When a two-dimensional crystal of Hf$_{2}$ZrSe$_{4}$Te$_{2}$ (No. 8) (layer number N = 1) is calculated with LDA, the theoretical VBM–CBM gap is 0.00 eV. When Ti$_{3}$NbS$_{8}$ (No. 164) is calculated with LDA, the formation enthalpy is -1.53 eV atom⁻¹. When Nb$_{2}$Pt$_{2}$S$_{6}$TeSe (No. 8) is calculated with PET-OMAD-S (machine-learned potential) (remark: doubtful: it includes the strain energy of another functional's geometry), the mixing energy relative to NbPtS$_{3}$Se and NbPtS$_{3}$Te in the Pm structure is 7.760 meV atom⁻¹. We ran PET-MAD-S 1.6 (machine-learned potential) on Mg$_{2}$Sc$_{2}$RhAg$_{3}$ (No. 139) and found that its G$_{Hill}$ is 32.61 GPa, its Young's modulus (Voigt–Reuss–Hill average) is 86.43 GPa, its ω$_{max}$(Γ) of the simulation cell is 293.1 cm^-1, its mixing energy relative to Sc$_{4}$RhAg$_{3}$ and Mg$_{4}$RhAg$_{3}$ in the P4/mmm structure is -16.85 meV atom⁻¹, its VRH Poisson's ratio is 0.325 and its polycrystalline P-wave velocity is 4.405 km/s.